Simulation summary

Crystal; Case; Functional; Remark; Stable charge state at the VBM of amorphous HfO2 [e]; Most stable charge state when EF lies at the CBM of a-HfO2 [e]
an O vacancy with added H and F near the interface of amorphous HfO2 on amorphous SiO2; 1.2 Å into the amorphous HfO2 from interface 1; r2SCAN meta-GGA; "one site in one model; shallow levels aren't counted"; 2; 0.00
O vacancy in the vicinity of the a-Al2O3/a-HfO2 interface; depth in a-Al2O3 = 0.9 Å, relative to interface 1; TASK; "one site in one model; shallow levels aren't counted; a lower structure may be missing"; 2; 0.00